DFT results

* InGaZnO4 with an amorphous structure, 17 O atoms (those within 4 Å of the defect) at an O vacancy holding two H (charge 0; as two H on metals; the missing O was bonded to 1 In, 1 Ga and 1 Zn; nearest metals Ga at 1.8 Å, Zn at 2.2 Å, In at 2.3 Å, Zn at 2.8 Å and Ga at 3.6 Å): r²SCAN (remark: not checked against measurements; a learned potential made the glass; includes a lasting rearrangement of the glass) average defect-induced change in the initial-state O 1s binding energy of the same atoms -0.07 eV